HSE06@PBE run on GaPN2O in Cm finished: theoretical minimum direct energy gap = 5.606 eV
HSE06 run on Sb2SeTe2, sheet, +4.8% biaxial strain in its plane finished: theoretical minimum direct energy gap = 1.093 eV
r²SCAN+rVV10 run on TiZrGe2O8 in I-4m2, on the lattice of HfZrGe2O8 finished: theoretical minimum direct energy gap = 3.081 eV
rev-vdW-DF2 run on ordered W₀.₅Mo₀.₅Te₂ in Cm, No. 8, +2% biaxial strain in (100), no Poisson relaxation finished: theoretical minimum direct energy gap = 0.905 eV